First-principles data

Q: What does DD-PBE0 on HSE06 geometries give for substitutional boron on the gallium site neighboring a vacant gallium site in GaAs (gallium arsenide) (charge -2, spin 1/2, about Cs symmetry, nucleus: Ga with 4 As at 2.44 to 2.50 Å, 2.5 Å from the atom with the most spin, mean of 2 alike)?
A: The site spin magnetisation (Voronoi-cell integration) is 0.014 electrons.

Q: What does r²SCAN give for substitutional phosphorus on the germanium site neighboring the oxygen interstitial in zincblende SiGe (an ordered alloy, charge +1, Cs symmetry, local vibrational mode: the highest of 7, mainly a stretch of Si-O)?
A: The fraction of the mode's kinetic energy localized on the defect's O atom is 0.76, the kinetic energy distribution (KED) fraction for one silicon atom 1.60 Å from the defect's oxygen is 0.23 and the angle between ⟨111⟩ and the displacement of the defect O atom is 7 °.

Task: estimate the r²SCAN result for substitutional germanium on the aluminum site neighboring substitutional silicon on the aluminum site in corundum (Al2O3) (most stable configuration of each charge state) (remark: the pair may not be bound; not checked against measurements).
Answer: lowest eigenvalue of the elastic dipole tensor in charge state +2, with the Fermi level at the VBM (positive for lattice expansion) -5.6 eV, middle principal elastic dipole moment at charge +2, Fermi level at VBM (sign convention: positive expands the crystal) -5.6 eV and P1 in the +2 charge state for EF = Ev (elastic dipole principal values ordered P1 ≥ P2 ≥ P3, positive for dilatation of the crystal) 11.1 eV

Q: What does DD-PBE0 on HSE06 geometries give for substitutional titanium on the hafnium site neighboring the hydrogen interstitial in hafnon (HfSiO4) (charge state 0, total spin 1/2, approximate point group C1)?
A: The spin population summed over all H atoms is 0.01 electrons, the spin population summed over all Hf atoms is 0.00 electrons, the spin population summed over all O atoms is 0.07 electrons, the spin population summed over all Si atoms is 0.01 electrons and the spin population summed over all Ti atoms is 0.92 electrons.

Task: estimate the HSE06 on r2SCAN geometries result for an O atom (bonded to 3 In; to 4 In without the defect; 3.88 Å from the defect) at interstitial H (charge -1; as a hydroxyl; nearest metals In at 2.6 Å, Ga at 2.6 Å, In at 2.6 Å, In at 2.6 Å and Ga at 2.9 Å) in amorphous oxide with a metal composition of In:Ga:Zn = 3:2:1 (remark: such values missed their lab check; a learned potential made the glass; it may ionize in a larger cell; metals trap two of the electrons, and in HSE06 such forms are almost never as stable as charge +1).
Answer: ¹⁷O NMR quadrupolar coupling parameter C_Q 4.08 MHz

Task: estimate the r²SCAN result for C on Si's site near the interface of SiO2 on Si0.75Ge0.25(001) strained to Si (1.1 Å into the amorphous SiO2 from interface 1, at a site bonded to 4 O, Fermi level at the VBM of Si0.75Ge0.25, against graphite and Si) (remark: one site in one model; not checked against measurements).
Answer: formation energy for a defect charge of 0 7.43 eV

Task: estimate the PBE0-D3(BJ)/SMD//B3LYP-D4 result for Si–Ge bond oxidation in SiH2(GeH3)-GeH3 (SiGe model cluster) by aqueous HO2⁻ (1 further explicit water, etchant at 1 mol/L, multistep oxidation) (remark: this method missed its lab check; with so few waters the barrier may be far off; ωB97M-V's barriers for Ge and SiGe are far above those from measured etch rates).
Answer: activation free energy at 25 °C (largest rise from the reactants or any earlier minimum) 36.0 kJ mol⁻¹ and lg(k/s⁻¹) per bond from Eyring theory at 25 °C and c(etchant) = 1 mol/L 6.5

Q: What does PBEsol on r2SCAN geometries give for yttrium diffusion via vacancies in hexagonal Zr (P63/mmc) (substitutional on the Zr site, paired with V_Zr) (remark: not checked against measurements)?
A: The migration energy in the (001) plane is 0.60 eV, the Em (3D), upper bound is 0.65 eV, the E_saddle,max (solute hops) − E_min (solute–vacancy pair) is 0.30 eV and the Eb(solute–vacancy), with Eb > 0 for attraction is 0.16 eV.

Q: What does B2GP-PLYP-D3(BJ)//ωB97X-D3(BJ) give for gaseous CuF(hfac) (name: fluoro(hexafluoroacetylacetonato)copper) (remark: not checked against measurements)?
A: The ionization energy without geometry relaxation is 10.74 eV and the EA (adiabatic) is 3.70 eV.

Task: estimate the optB88-vdW//rev-vdW-DF2 result for the reaction Rh(Cp)* → Rh(cyclo[CCHCHCHCH])* + H* on Rh(100) (remark: the same calculation in rev-vdW-DF2 missed its lab check).
Answer: forward activation barrier from the adsorbed reactant 0.97 eV

Q: What does PBE0-D3(BJ)//ωB97X-D3(BJ) give for the association complex formed by Ga(CH3)F2 and Al(CH3)3 in the gas phase before they exchange ligands to yield Ga(CH3)2F and Al(CH3)2F (S = 0) (remark: not checked against measurements)?
A: The enthalpy at 298 K with respect to the infinitely separated reactants is -55.4 kJ mol⁻¹.

Q: What does HSE06 give for the molybdenum interstitial in bixbyite Sc2O3 (remark: a lower state may be missing; a further charge may be stable; this method missed its lab check)?
A: The most positive thermodynamically stable charge state is 6 e and the lower end of the stable charge-state range is 0.00 e.

Task: estimate the LDA result for antipolar orthorhombic (Pbca) Hf0.5Zr0.5O2 with Sr on 3.12% of the cation sites, compensating vacancies on 1.56% of the O sites and uncompensated vacancies on 1.56% of the O sites (stress-free, one quasi-random Zr16Hf15SrO62 cell) (remark: not checked against measurements).
Answer: shortest cell edge in the pseudocubic setting 4.975 Å, intermediate edge length of the pseudocubic cell 5.043 Å and longest pseudocubic lattice parameter 5.204 Å

Q: What does r2SCAN+rVV10 give for the band of the bend of CH bonded to two C and Hf (mixed with the C-C stretch of CH bonded to two C and Hf; antisymmetric deformation of CH3 bonded to N; the highest in wavenumber of 6 such; 2 modes per cell) at the reacting site after the step HfCp(NMe2)3 → Hf(C5H5)(NMe2)2* + NMe2* on bare Si(100), with buckled dimers (p(2×2)) (1.2 nm² cell) (remark: not checked against measurements; the product may have lower forms)?
A: The absolute IR intensity A per cell (E-field perpendicular to the surface) is 0.4 km/mol.

Q: What does ωB97M-V//ωB97X-D3(BJ) give for the ion-pair channel of gas-phase WOCl4(py) under electron impact, e⁻ + WOCl4(py) → WOCl4⁻ + C5H5N•⁺ + e⁻ (py: pyridine) (remark: not checked against measurements)?
A: The reaction threshold energy from thermochemistry at 0 K is 6.32 eV.

Task: estimate the HSE06 result for a vacancy on the Ga site near the interface of SiO2 on both polar surfaces of GaN (6.0 Å into the GaN from interface 1 (Ga-face (0001) GaN against SiO2), site bonded to 4 N) (remark: one site in one model; the defect moves or rebonds away from this site; this method missed its lab check).
Answer: isotropic hyperfine coupling constant A_iso of the 14N nucleus with the most spin density, charge state +2 65.6 MHz

Task: estimate the r2SCAN+rVV10 result for a surface N atom (bonded to H and Si, and to N of the adsorbate; level with the adsorbate-free surface's top heavy atom) beside reacted atomic N (turned into NH (with H from the slab, on N)) on β-Si3N4(0001) slab terminated by 6.0 NH2 and 6.0 NH per square nanometer of surface (areal coverage of 0.67 per square nanometer) (remark: other products may be lower).
Answer: N-H bond distance 1.02 Å, N-Si bond distance 1.76 Å and nitrogen–nitrogen bond length to the adsorbed species 1.35 Å

Q: What does r2SCAN+rVV10//rev-vdW-DF2 give for the reaction (Cp)* → cyclo[CCHCHCHCH]* + H* on Si-terminated NiSi2(111) precovered with 5.2 CH3 per nm² (1.15 nm² cell) (remark: not checked against measurements)?
A: The reaction energy with each species adsorbed separately is -0.16 eV.

Q: What does HSE06 give for interstitial Re inside the layer in free-standing monolayer 2H-MoS2 (remark: the same atoms are lower as another defect; not checked against measurements)?
A: The binding energy of the free neutral atom to the sheet (positive if bound) is 1.52 eV.

Q: What does RPBE on r2SCAN geometries give for substitutional germanium on the zirconium site in cubic ZrC (zirconium carbide) (Fm-3m) (rich limits from the elemental reference phases or the onset of spontaneous vacancy formation, neglecting secondary compound phases) (remark: not checked against measurements)?
A: The heat of solution of bulk germanium at the Zr-rich limit is 5.46 eV and the heat of solution of bulk germanium at the C-rich limit is 4.58 eV.

Q: What does RPBE give for substitutional lithium on the titanium site in rocksalt TiC (remark: not checked against measurements)?
A: The relaxation volume is 1.0 Å3, the slope of the defect formation energy versus biaxial strain in the (001) plane (tensile positive) is -21 meV/% and the strain coefficient of the formation energy for uniaxial stress along [100], tension positive is -9 meV/%.

Task: estimate the PBEsol on HSE06 geometries result for substitutional chlorine on the carbon site neighboring the nitrogen interstitial in 4H-SiC (4H polytype, charge -1, spin 1/2, on the hexagonal site of C, about Cs symmetry, nucleus: Si with 4 C at 1.84 to 1.90 Å and 1 Si at 2.51 Å, 2.51 Å from the atom with the most spin, mean of 2 alike).
Answer: site spin magnetisation (Voronoi-cell integration) 0.040 electrons

Q: What does optB86b-vdW on r2SCAN geometries give for interstitial Ag in Ti3SiC2 (P63/mmc) (remark: not checked against measurements)?
A: The dissolution energy of Ag, referenced to bulk Ag is 2.30 eV.

Q: What does DD-r2SCAN give for antisite indium on the phosphorus sublattice in InP (indium phosphide) (total magnetization (μB): 0 for q = +4, 1 for q = +3) (remark: one charge is never the lowest (negative U); such values missed their lab check)?
A: The classical (Franck-Condon) emission energy for radiative electron capture at charge +4 is 0.64 eV and the vertical hole photoionization energy of the defect in charge state +4 is 0.84 eV.